Simulation summary

An H atom (of a hydroxyl; nearest O at 0.987 and 1.68 Å; its O has Ga at 1.84 Å (which has 4 O), Zn at 2.03 Å (4 O)) at interstitial H (charge +1; as a hydroxyl; nearest metals Zn at 2.3 Å, Zn at 2.4 Å, Zn at 2.4 Å, Ga at 2.6 Å and Zn at 3.1 Å) in amorphous Ga-Zn oxide (Ga:Zn = 1:5) was studied in r2SCAN (remark: such values missed their lab check, which had only other elements; a learned potential made the glass; includes a lasting rearrangement of the glass), where its ²H C_Q equals 0.223 MHz and its η (EFG) equals 0.09.
An H atom (neighbours Zn at 1.62 Å (which has 3 O), Zn at 1.69 Å (3 O); nearest O at 2.41 and 2.56 Å) at an O vacancy with one H 2.9 Å away (charge -1; as H on metal; the missing O was bonded to 1 Ga and 2 Zn; the metals nearest to the vacant site are Ga at 1.5 Å, Zn at 1.7 Å, Zn at 1.8 Å, Zn at 2.7 Å and Ga at 3.3 Å) in amorphous 1:3:6 indium-gallium-zinc oxide was studied in LAK on r2SCAN geometries (remark: such values missed their lab check, which had only other elements; a learned potential made the glass; metals trap two of the electrons, and in HSE06 such forms are almost never as stable as charge +1), where its ²H C_Q equals 0.078 MHz and its η (EFG) equals 0.28.
Within HSE06 on r2SCAN geometries, an H atom (neighbours In at 1.75 Å (which has 4 O), In at 2.40 Å (5 O); nearest O at 2.67 and 2.73 Å) at an O vacancy holding one H (charge -1; as H on metal; the missing O was bonded to 4 In; nearest metals In at 2.1 Å, In at 2.1 Å, In at 2.5 Å, In at 2.6 Å and In at 2.8 Å) in amorphous 3:1:1 indium-gallium-zinc oxide (remark: such values missed their lab check, which had only other elements; a learned potential made the glass; it may ionize in a larger cell; metals trap two of the electrons, and in HSE06 such forms are almost never as stable as charge +1) is found to have a ²H C_Q of 0.057 MHz and a η (EFG) of 0.21.
An H atom (of a hydroxyl; nearest O at 1.001 and 1.65 Å; its O has Zn at 1.94 Å (which has 4 O), In at 2.07 Å (6 O)) at interstitial H (charge +1; as a hydroxyl; nearest metals Zn at 2.4 Å, Zn at 2.5 Å, In at 2.6 Å, In at 2.9 Å and Zn at 2.9 Å) in amorphous In-Zn oxide (In:Zn = 1:3) was studied in HSE06 on r2SCAN geometries (remark: such values missed their lab check, which had only other elements; a learned potential made the glass; includes a lasting rearrangement of the glass), where its ²H C_Q equals 0.189 MHz and its η (EFG) equals 0.08.
Within LAK on r2SCAN geometries, an H atom (neighbours In at 1.77 Å (which has 3 O), Ga at 1.85 Å (4 O); nearest O at 2.44 and 2.46 Å; H at 2.19 Å) at an O vacancy holding two H (charge 0; as two H on metals; the missing O was bonded to 1 In and 2 Ga; nearest metals In at 1.9 Å, Ga at 2.0 Å, Ga at 2.5 Å, Ga at 3.2 Å and Ga at 3.6 Å) in amorphous In-Ga-Zn oxide (In:Ga:Zn = 2:3:1) (remark: such values missed their lab check, which had only other elements; a learned potential made the glass; includes a lasting rearrangement of the glass) is found to have a ²H C_Q of 0.075 MHz and a η (EFG) of 0.12.
Within HSE06 on r2SCAN geometries, an H atom (of a hydroxyl; nearest O at 0.974 and 1.98 Å; its O has Ga at 1.92 Å (which has 4 O), Zn at 2.12 Å (4 O), Zn at 2.34 Å (5 O)) at interstitial H (charge -1; as a hydroxyl; nearest metals Zn at 2.5 Å, Ga at 2.5 Å, Zn at 2.6 Å, Zn at 2.7 Å and Zn at 3.0 Å) in amorphous Ga-Zn oxide (Ga:Zn = 1:2) (remark: such values missed their lab check, which had only other elements; a learned potential made the glass; metals trap two of the electrons, and in HSE06 such forms are almost never as stable as charge +1; includes a lasting rearrangement of the glass) is found to have a ²H C_Q of 0.269 MHz and a η (EFG) of 0.05.
Within HSE06 on r2SCAN geometries, an H atom (of a hydroxyl; nearest O at 1.018 and 1.58 Å; its O has In at 2.13 Å (which has 5 O), Zn at 2.25 Å (4 O), In at 2.28 Å (6 O)) at interstitial H (charge +1; as a hydroxyl; nearest metals In at 2.5 Å, In at 2.6 Å, Zn at 2.7 Å, In at 2.8 Å and Zn at 2.9 Å) in amorphous In-Zn oxide (In:Zn = 2:1) (remark: such values missed their lab check, which had only other elements; a learned potential made the glass) is found to have a ²H C_Q of 0.152 MHz and a η (EFG) of 0.11.
An H atom (neighbours In at 1.85 Å (which has 5 O), In at 1.88 Å (5 O); nearest O at 2.62 and 2.67 Å) at interstitial H (charge -1; as H on metal; nearest metals In at 1.9 Å, In at 1.9 Å, In at 3.1 Å, In at 3.3 Å and Zn at 3.4 Å) in amorphous indium-zinc oxide (5:1 In:Zn) was studied in LAK on r2SCAN geometries (remark: such values missed their lab check, which had only other elements; a learned potential made the glass; usually not the lowest form at this charge), where its ²H C_Q equals 0.069 MHz and its η (EFG) equals 0.20.
Within LAK on r2SCAN geometries, an H atom (of a hydroxyl; nearest O at 0.989 and 1.73 Å; its O has In at 2.15 Å (which has 5 O), In at 2.17 Å (5 O), In at 2.52 Å (6 O)) at an O vacancy holding two H (charge +2; as one H on metal and a hydroxyl; the missing O was bonded to 4 In; nearest metals In at 2.0 Å, In at 2.3 Å, In at 2.4 Å, In at 2.9 Å and In at 4.0 Å) in In₂O₃ in the amorphous state (remark: such values missed their lab check, which had only other elements; a learned potential made the glass) is found to have a ²H C_Q of 0.219 MHz and a η (EFG) of 0.09.
An H atom (neighbours Zn at 1.59 Å (which has 3 O), Zn at 1.89 Å (4 O); nearest O at 2.44 and 2.64 Å) at an O vacancy with one H 3.5 Å away (charge -1; as H on metal; the missing O was bonded to 1 In and 3 Zn; the metals nearest to the vacant site are In at 1.6 Å, Zn at 1.9 Å, Zn at 2.6 Å, Zn at 2.6 Å and Zn at 3.0 Å) in amorphous indium-zinc oxide (1:5 In:Zn) was studied in r2SCAN (remark: such values missed their lab check, which had only other elements; a learned potential made the glass; metals trap two of the electrons, and in HSE06 such forms are almost never as stable as charge +1; includes a lasting rearrangement of the glass), where its ²H C_Q equals 0.081 MHz and its η (EFG) equals 0.01.
An H atom (neighbours Zn at 1.65 Å (which has 4 O), Zn at 1.81 Å (4 O); nearest O at 2.42 and 2.65 Å) at interstitial H (charge -1; as H on metal; nearest metals Zn at 1.7 Å, Zn at 1.8 Å, In at 2.9 Å, Zn at 3.0 Å and Zn at 3.2 Å) in amorphous indium-zinc oxide (1:2 In:Zn) was studied in r2SCAN (remark: such values missed their lab check, which had only other elements; a learned potential made the glass; usually not the lowest form at this charge), where its ²H C_Q equals 0.052 MHz and its η (EFG) equals 0.38.
An H atom (neighbours In at 1.89 Å (which has 4 O), In at 2.15 Å (5 O), In at 2.32 Å (5 O), In at 2.44 Å (5 O); nearest O at 2.56 and 2.60 Å) at an O vacancy holding one H (charge +1; as H on metal; the missing O was bonded to 4 In; nearest metals In at 2.0 Å, In at 2.2 Å, In at 2.2 Å, In at 2.3 Å and Ga at 3.3 Å) in amorphous 3:2:1 indium-gallium-zinc oxide was studied in r2SCAN (remark: such values missed their lab check, which had only other elements; a learned potential made the glass), where its ²H C_Q equals 0.037 MHz and its η (EFG) equals 0.22.